DFT results

crystal & space group & case & functional & remark & result \\
\hline
ZrV$_2$B$_2$ & I4/mmm, no. 139 & - & TM & - & DOS within ~0.2 eV of E$_F$ 0.501 states/eV per atom \\
CuGaAl & P4/nmm, no. 129 & - & HSE06 & doubtful: it includes the strain energy of another functional's geometry & ΔH$_f$ -0.12 eV atom⁻¹ \\
CrTiAs$_2$ & P$\bar{3}$m1, no. 164 & using the CrHfAs$_2$ cell parameters & r2SCAN+rVV10 & - & theoretical band-gap energy 0.00 eV \\
CsRbCa2AsSb & P4mm & - & vdW-DF2 & - & V/N 41.4 Å³/atom \\
K2Cd2F4BrCl & I4mm & - & r2SCAN+D4 & - & ΔH$_f$ -2.36 eV atom⁻¹ \\
AlBP2 & P3m1 & at 5 GPa & HSE06 & - & theoretical band-gap energy 1.10 eV \\
CsRbLi$_2$S$_2$ & P4mm, no. 99 & - & PET-OMat-S (machine-learned potential) & - & C$_{44}$ 12.84 GPa; isotropic Poisson ratio (VRH) 0.208; longitudinal sound velocity v$_l$ (polycrystalline) 3.334 km/s; polycrystalline transverse sound velocity 2.024 km/s; elastic Debye temperature θ$_D$ 225.7 K \\
V$_4$Cr & R$\bar{3}$m, no. 166 & - & HSE06 & without LO-TO splitting & highest-frequency Γ mode without LO–TO splitting 289 1/cm \\
LaGaIn2O6 & R-3 & - & QSGW & - & theoretical direct gap E$_g$,dir 5.298 eV \\
CuH$_4$WNS$_4$ & I$\bar{4}$, no. 82 & - & HSE06+D3(BJ) & - & theoretical direct gap E$_g$,dir 2.860 eV; hole effective mass (harmonic mean over directions) 1.496 m₀ \\
Mg$_3$BN$_3$ & P4/mmm, no. 123 & +2% [001] uniaxial strain, lateral dimensions fixed & r2SCAN & without LO-TO splitting & highest-frequency Γ mode without LO–TO splitting 1755 1/cm \\
LiFeCl$_4$ & Cmmm, no. 65 & - & r2SCAN & doubtful: it relaxed to a cell whose proportions differ from the given one's by over 8% & V/N 21.3 Å³/atom \\
MoSi2-type Zr$_2$Pd & - & under +1.5% shear between [110] and [001] & EAM (force field) & - & strain-induced change in total energy 0.953 meV per atom; shear stress 0.969 GPa \\
VPd7 & I4/mmm & +1% uniaxial strain along [110] & HSE06 & - & theoretical band-gap energy 0.00 eV \\
Y$_3$RuAu$_2$ & P4/mmm, no. 123 & - & vdW-DF3-opt2 & - & DOS within ~0.2 eV of E$_F$ 0.621 states/eV per atom \\
Ca$_2$Pd$_4$SiGeSb$_2$ & Amm2, no. 38 & - & PBEsol & - & lowest q = 0 optical phonon frequency ν$_{opt}$ (minus sign if imaginary) 37.98 1/cm \\
HfTiGe$_2$Te$_2$ & P4mm, no. 99 & - & HSE06 & without LO-TO splitting & highest-frequency Γ mode without LO–TO splitting 286 1/cm \\
RhCu & P4mm & - & PET-OMat-S (machine-learned potential) & - & V/N 13.1 Å³/atom \\
Ti$_3$Zn$_2$Si & P4/mmm, no. 123 & using the Ti$_3$Zn$_2$Ga cell parameters & LDA (VWN) & - & DOS within ~0.2 eV of E$_F$ 1.006 states/eV per atom \\
SnPbSi$_2$O$_8$ & Cmm2, no. 35 & - & PBEsol & - & hole effective mass (harmonic mean over directions) 1.613 m₀; Voigt–Reuss–Hill shear modulus 107.3 GPa; polycrystalline Young's modulus (Hill) 274.7 GPa; isotropic Poisson ratio (VRH) 0.280; longitudinal sound velocity v$_l$ (polycrystalline) 7.148 km/s \\
Hf$_2$MoSi$_6$ & C222, no. 21 & - & SevenNet-0 (machine-learned potential) & - & lowest q = 0 optical phonon frequency ν$_{opt}$ (minus sign if imaginary) 72.83 1/cm \\
Cd5HgS4Te2 & P3m1 & - & Stillinger-Weber (force field) & - & lowest q = 0 optical phonon frequency ν$_{opt}$ (minus sign if imaginary) 31.74 1/cm \\
CaO2 & Immm & - & vdW-DF2 & without LO-TO splitting & highest-frequency Γ mode without LO–TO splitting 777 1/cm \\
hcp Ag & - & - & HSE12s & - & DOS within ~0.2 eV of E$_F$ 0.252 states/eV per atom; mean carrier speed at the Fermi energy 14.63 10⁵ m/s \\